1. ZnTiH6 (space group Fm-3m): PBEsol+U volume 10.9 Å³/atom
2. vanadium monotelluride (space group Cmcm), -1.2% uniaxial strain along [100]: DFT (PBEsol) E_strain 0.993 meV atom⁻¹, uniaxial tensile stress (negative in compression) -1.239 GPa
3. Y2Ni2CGe2 (space group C2/m): PBEsol+DMFT calculated bandgap 0.00 eV
4. SrPb5Te6 (space group C2/m), -1.5% biaxial strain in the (001) plane: revPBE0 calculated bandgap 2.14 eV